Calculated properties

* adsorbate-free (010) face of NiSi (Miller indices referred to the Pnma cell with b shortest), tetrakis(dimethylamido)hafnium adsorbed on a full inhibitor layer of aniline (bound by aniline → C6H6N* + H*; 2.7 per nm²), less one molecule per cell,, 1.13 nm² periodic slab model: r2SCAN+rVV10 (remark: the slab has a lower form) closest H···Ni contact, H of the molecule to Ni of the surface 2.55 Å, vertical position of the precursor's Hf atom relative to the topmost non-hydrogen atom of the unperturbed layer, positive above 0.7 Å, net molecular charge in the adsorbed state (Bader partitioning) -0.05 e